- 2H-aluminum nitride, S–vacancy complex (S_N–V_N), charge -1, spin 1/2, about C1 symmetry, nucleus: N with 4 Al at 1.86 to 1.97 Å, 4.7 Å from the atom with the most spin: DFT-HSE06 ¹⁴N HFC principal value A_ii (lowest in magnitude) 20.4 MHz, ¹⁴N principal hyperfine coupling constant (middle by magnitude) 20.5 MHz, ¹⁴N HFC tensor principal value of greatest magnitude 25.6 MHz, core polarisation term of the ¹⁴N isotropic HFCC -1.21 MHz